## Cs3RbPd2Se4 (space group C2)
PBEsol+DMFT results
long-time d-shell moment in the paramagnet (maximum over sites): 0.000 μ_B
largest instantaneous d-shell moment m_inst: 0.771 μ_B

## Nb3AsP2 (space group Fdd2)
PBEsol+DMFT results
long-time d-shell moment in the paramagnet (maximum over sites): 0.000 μ_B
largest instantaneous d-shell moment m_inst: 1.722 μ_B

## L12 CrPt3, (110) biaxial strain, ε = +2.25%
PBEsol+DMFT results
long-time d-shell moment in the paramagnet (maximum over sites): 3.673 μ_B
largest instantaneous d-shell moment m_inst: 3.884 μ_B

## MnZnTe2 (space group P-4m2)
PBEsol+DMFT results
long-time d-shell moment in the paramagnet (maximum over sites): 4.720 μ_B
largest instantaneous d-shell moment m_inst: 4.750 μ_B

## La2Rh3Ge (space group R-3m)
PBEsol+DMFT results
long-time d-shell moment in the paramagnet (maximum over sites): 0.017 μ_B
largest instantaneous d-shell moment m_inst: 1.204 μ_B
quasiparticle mass enhancement: 1.062

## NbOsBi (space group F-43m)
PBEsol+DMFT results
long-time d-shell moment in the paramagnet (maximum over sites): 0.000 μ_B
largest instantaneous d-shell moment m_inst: 1.679 μ_B

## Co5Al4Pb (space group P4/mmm)
PBEsol+DMFT results
long-time d-shell moment in the paramagnet (maximum over sites): 0.269 μ_B
largest instantaneous d-shell moment m_inst: 1.356 μ_B
quasiparticle mass enhancement: 1.510

## Y3Fe2Mg (space group P4/mmm)
PBEsol+DMFT results
long-time d-shell moment in the paramagnet (maximum over sites): 1.121 μ_B
largest instantaneous d-shell moment m_inst: 2.002 μ_B
quasiparticle mass enhancement: 1.966

## ZnCo2Ga (space group Fm-3m)
PBEsol+DMFT results
long-time d-shell moment in the paramagnet (maximum over sites): 0.162 μ_B
largest instantaneous d-shell moment m_inst: 1.363 μ_B
quasiparticle mass enhancement: 1.513

## V2In (space group I4/mmm), +1.5% uniaxial strain along [001]
PBEsol+DMFT results
long-time d-shell moment in the paramagnet (maximum over sites): 0.270 μ_B
largest instantaneous d-shell moment m_inst: 1.939 μ_B
quasiparticle mass enhancement: 1.375

## Al3Rh2 (space group P-3m1)
PBEsol+DMFT results
long-time d-shell moment in the paramagnet (maximum over sites): 0.010 μ_B
largest instantaneous d-shell moment m_inst: 1.095 μ_B
quasiparticle mass enhancement: 1.044

## LuVO4 (space group Cmcm)
PBEsol+DMFT results
long-time d-shell moment in the paramagnet (maximum over sites): 0.080 μ_B
largest instantaneous d-shell moment m_inst: 1.477 μ_B